Computed values

Task: estimate the DFT-r2SCAN result for wurtzite BeTe in P63mc.
Answer: elastic stiffness c33 140.3 GPa and elastic stiffness c44 35.02 GPa